Computed values

At the r²SCAN level, La2Pd7In12 (P-6) shows an average volume per atom of 21 Å³/atom.